Formula	Symmetry	Functional	Result
monoclinic ScAlNb2Te6	Cm	r2SCAN+rVV10	ΔHf -0.72 eV/atom
monoclinic LiPbNdIrO6	P21	r2SCANh	D_calc 8.75 g/cc
FeOsO4	P21212	r2SCAN	magnetization M 0.00 μ_B/atom
orthorhombic MnFe3In4O12	Pmma	r2SCAN+U+rVV10	magnetization M 0.00 μ_B/atom